Simulation summary

Q: What does r2SCAN meta-GGA give for an O atom (bonded to 1 In, 1 Ga and 1 Zn; to 1 In, 1 Ga and 2 Zn without the defect; 3.81 Å from the defect) at interstitial H (charge -1; as a hydroxyl; nearest metals Zn at 2.3 Å, Ga at 2.4 Å, Zn at 2.6 Å, Ga at 2.7 Å and Zn at 2.7 Å) in amorphous InGaZnO₄ (a-InGaZnO₄) (remark: not checked against measurements; a learned potential made the glass; the structure isn't a minimum in HSE06; it may ionize in a larger cell; metals trap two of the electrons, and in HSE06 such forms are almost never as stable as charge +1; includes a lasting rearrangement of the glass; without the cell's charged background, about 0.2 eV higher per unit of positive charge; with the core hole its sign may differ)?
A: The initial-state contribution to the O 1s binding energy shift from the average over O atoms in the defect-free film is 0.15 eV and the initial-state O 1s core-level binding energy shift relative to the same atom in the defect-free structure is -0.45 eV.